Calculated properties

Formula	Space group	Case	Theory	Remark	Result
rhombohedral AgSb3	R-3m, no. 166	(11-20) slab, 12.6-Å-thick slab	r2SCAN meta-GGA	-	distance between the film's outermost nuclei 10.68 Å
Ca2NiTe4O10Cl2	P-1	neutral O vacancy (site 5 of 5), 38-atom cell	DFT (PBEsol)	-	calculated widest gap near the Fermi level 0.779 eV; calculated gap between filled and empty levels 0.779 eV
hexagonal AgC2GaV4	P-6m2, no. 187	(11-20) slab, 4.3-Å-thick slab	r2SCAN meta-GGA	-	work function 4.03 eV
triclinic BaHfSe3	P-1, no. 2	-	TPSS	doubtful: it includes the strain energy of another functional's geometry	energy of formation -1.72 eV/atom
monoclinic AlAsSe3	C2/m, no. 12	Te dopant on a Se site (TeSe) (next to 2 Al and 1 As), 1 in every 18 substituted	DD-PBE0	-	calculated widest gap near the Fermi level 1.259 eV; calculated gap between filled and empty levels 1.259 eV
B19 IrW	-	(110) slab, 8.2-Å-thick slab	r2SCAN meta-GGA	-	mean distance to the nearest neighbour 2.595 Å; distance between the film's outermost nuclei 6.800 Å; shortest distance between two atoms 2.553 Å
TiAgF6	P-1	neutral Ag vacancy, 32-atom cell	DFT (PBEsol)	-	net spin moment of the cell 1 μB; largest spin moment on one atom 0.268 μB
In2GaTe3	I4/mmm	(110) surface, 6.1 Å film	DFT-LDA	-	work function 4.71 eV